DFT results

According to r²SCAN, marrite (AgPbAsS3) has an elastic modulus c44 of 22.5 GPa, an elastic modulus c55 of 10.2 GPa, an elastic modulus c66 of 10.8 GPa, an elastic modulus c15 of -7.6 GPa, an elastic modulus c25 of -2.9 GPa and an elastic modulus c35 of -6.7 GPa.